Computed values

RPBE//rev-vdW-DF2 gives the reaction SiH3SiH2* → SiH3* + SiH2* on Mo(321) (remark: an adsorbate has partly split; the barrier may be far too high, as the path may not begin at the reactant's lowest pose) an energy barrier for the surface reaction from the adsorbed initial state of 0.74 eV.
rev-vdW-DF2 gives the elementary step SiN(C(CH<sub>3</sub>)(NCH<sub>3</sub>))(CH<sub>3</sub>)* → Si* + Me-amd* over Ru(10-11) (Me-amd: N,N'-dimethylacetamidinate) (remark: this method missed its lab check) an energy barrier for the surface reaction from the adsorbed initial state of 0.72 eV.